With r²SCAN, we obtain for UAl3 (111) (Pm-3m) (9.7 Å slab) (remark: not the ground state) a D(E) averaged from about 0.2 eV below to about 0.2 eV above EF of 0.887 states/eV per atom, a spin polarization near EF of 32.81 % and a largest atomic spin magnetic moment of 2.568 Bohr magnetons.
With r²SCAN, we obtain for Pd2Te2SeS (P3m1) a D(E) averaged from about 0.2 eV below to about 0.2 eV above EF of 0.387 states/eV per atom.
With optPBE-vdW, we obtain for TaPd2 (001) (I4/mmm) (12.5 Å slab) a D(E) averaged from about 0.2 eV below to about 0.2 eV above EF of 0.727 states/eV per atom.
With r2SCAN+SOC, we obtain for the (010) surface of WSb2S (C2/m) (7.9 Å film) a D(E) averaged from about 0.2 eV below to about 0.2 eV above EF of 0.509 states/eV per atom.
With r²SCAN, we obtain for Pt8Ni (I4/mmm) a D(E) averaged from about 0.2 eV below to about 0.2 eV above EF of 1.322 states/eV per atom, a spin polarization near EF of -33.97 % and a largest atomic spin magnetic moment of 1.137 Bohr magnetons.
Calculations on Hf4Fe (I4/m) with HSE yield a D(E) averaged from about 0.2 eV below to about 0.2 eV above EF of 0.794 states/eV per atom and a largest atomic spin magnetic moment of 1.767 Bohr magnetons.
With rev-vdW-DF2, we obtain for TaWMoSi6 (I4mm) a D(E) averaged from about 0.2 eV below to about 0.2 eV above EF of 0.195 states/eV per atom.
Calculations on MgLaNi2Si2 (P-3m1) with GGA-PBEsol yield a D(E) averaged from about 0.2 eV below to about 0.2 eV above EF of 0.637 states/eV per atom, a GH of 62.38 GPa, a modulus of elasticity (Hill average) of 157.4 GPa, a single-crystal elastic constant C11 of 214.1 GPa, a single-crystal elastic constant C12 of 68.30 GPa and a single-crystal elastic constant C13 of 62.42 GPa.
With r²SCAN, we obtain for a (110) film of MnFe2PdNi2 (about 7 Å thick (on the ordered crystal's own axes), with V for the outermost Mn) a D(E) averaged from about 0.2 eV below to about 0.2 eV above EF of 0.774 states/eV per atom and a largest atomic spin magnetic moment of 3.605 Bohr magnetons.
Calculations on Hf2GeN (11-20) (P6_3/mmc) (4.8 Å slab) with r²SCAN yield a D(E) averaged from about 0.2 eV below to about 0.2 eV above EF of 0.488 states/eV per atom.
Calculations on Hf2Fe3Sn (10-10) (P6_3/mmc) (4.4 Å slab) with MS-B86bl yield a D(E) averaged from about 0.2 eV below to about 0.2 eV above EF of 0.664 states/eV per atom, a spin polarization near EF of -31.47 % and a largest atomic spin magnetic moment of 2.353 Bohr magnetons.
With mTASK, we obtain for Pd4Au5 (Immm) a D(E) averaged from about 0.2 eV below to about 0.2 eV above EF of 0.488 states/eV per atom.
With r2SCAN+SOC, we obtain for the (11-20) surface of Hf3TiP4 (P3m1) (3.6 Å film) a D(E) averaged from about 0.2 eV below to about 0.2 eV above EF of 0.433 states/eV per atom.
With GGA-PBEsol, we obtain for Ru5Ir4 (100) (I4/mmm) (12.1 Å slab) a D(E) averaged from about 0.2 eV below to about 0.2 eV above EF of 1.139 states/eV per atom.
With WC, we obtain for MnPd8 (I4/mmm) a D(E) averaged from about 0.2 eV below to about 0.2 eV above EF of 1.344 states/eV per atom, a spin polarization near EF of 11.67 % and a largest atomic spin magnetic moment of 3.794 Bohr magnetons.
Calculations on La3AgAl3Ge2 (P-62m) with GGA-PBEsol yield a D(E) averaged from about 0.2 eV below to about 0.2 eV above EF of 0.469 states/eV per atom, a GH of 36.60 GPa, a modulus of elasticity (Hill average) of 94.43 GPa, a single-crystal elastic constant C11 of 97.89 GPa, a single-crystal elastic constant C12 of 60.90 GPa and a single-crystal elastic constant C13 of 54.77 GPa.
Calculations on MgSnP (100) (P4/nmm) (4.4 Å slab) with GGA-PBEsol (remark: doubtful) yield a D(E) averaged from about 0.2 eV below to about 0.2 eV above EF of 0.239 states/eV per atom.
Calculations on V3Mo (Fm-3m) with MGGAC yield a D(E) averaged from about 0.2 eV below to about 0.2 eV above EF of 1.407 states/eV per atom and an average Fermi velocity of 4.206 10⁵ m/s.
With HSE, we obtain for the (111) surface of La2NiGa6 (Fm-3m) (5.1 Å film) a D(E) averaged from about 0.2 eV below to about 0.2 eV above EF of 0.516 states/eV per atom.
With GGA-PBEsol, we obtain for LaZn4 (110) (Cmcm) (5.3 Å slab) (remark: doubtful) a D(E) averaged from about 0.2 eV below to about 0.2 eV above EF of 0.530 states/eV per atom.
Calculations on Ti2CrZn (110) (P4/mmm) (8.7 Å slab) with HSE yield a D(E) averaged from about 0.2 eV below to about 0.2 eV above EF of 0.852 states/eV per atom.
With r²SCAN, we obtain for TiV5 (100) (Cmmm) (10.8 Å slab) a D(E) averaged from about 0.2 eV below to about 0.2 eV above EF of 1.557 states/eV per atom.
Calculations on Ag2Cu5 (101) (I4/mmm) (8.2 Å slab) with vdW-DF2 yield a D(E) averaged from about 0.2 eV below to about 0.2 eV above EF of 0.284 states/eV per atom.
With r²SCAN, we obtain for a thin film exposing the (110) face of Sc2PtSn (thickness: approx. 9 Å, indexing: ordered cell, substitution: Zr for outermost Sc) a D(E) averaged from about 0.2 eV below to about 0.2 eV above EF of 0.823 states/eV per atom.
Calculations on a (001) film of TiGe (about 9 Å thick, with Hf for the outermost Ti) with HSE yield a D(E) averaged from about 0.2 eV below to about 0.2 eV above EF of 0.241 states/eV per atom.
With r2SCAN+rVV10, we obtain for Ru5Rh (100) (C2/m) (12.3 Å slab) a D(E) averaged from about 0.2 eV below to about 0.2 eV above EF of 0.967 states/eV per atom.
With HSE, we obtain for a thin film exposing the (101) face of Pd2AgCu3 (~8 Å thick ({310} of the parent cubic lattice), outermost Cu replaced by Li) a D(E) averaged from about 0.2 eV below to about 0.2 eV above EF of 0.222 states/eV per atom.
With GGA-PBEsol, we obtain for Pt2AuAg3 (0001) (P-3m1) (14.1 Å slab) (remark: doubtful) a D(E) averaged from about 0.2 eV below to about 0.2 eV above EF of 0.381 states/eV per atom.
Calculations on TaSi2C3 (I-4m2) with MS1 yield a D(E) averaged from about 0.2 eV below to about 0.2 eV above EF of 0.355 states/eV per atom.
Calculations on a sheet of MoVTe4 (Cm) (1 layer) with rVV10 (remark: doubtful) yield a D(E) averaged from about 0.2 eV below to about 0.2 eV above EF of 0.485 states/eV per atom.
Calculations on Nb4Mo (110) (I4/m) (10.3 Å slab) with r²SCAN yield a D(E) averaged from about 0.2 eV below to about 0.2 eV above EF of 1.006 states/eV per atom.
Calculations on Ti6Sn2O (111) (Fm-3m) (4.8 Å slab) with BEEF-vdW yield a D(E) averaged from about 0.2 eV below to about 0.2 eV above EF of 1.415 states/eV per atom.